Computed values

Compound	Symmetry	System	Method	net magnetic moment of the simulation cell (spin only) [μ_B]	Maximum spin magnetic moment on a single atom [μ_B]
Y2VPO8	I-4m2	Ge substituting for P, 1 in 4	TM	1	0.132